tetragonal rutile SnO2, In-In pair (In_{Sn}–In_{Sn}), charge 0, spin 1, about Cs symmetry, nucleus: Sn with 6 O at 2.01 to 2.18 Å, 3.96 Å from the atom with the most spin / hybrid DFT (HSE06) (remark: the isotropic part lacks core polarization) / Fermi contact term of the ¹¹⁹Sn hyperfine interaction 51.3 MHz / anisotropic part (A∥ − a)/2 of the ¹¹⁹Sn hyperfine interaction 2.17 MHz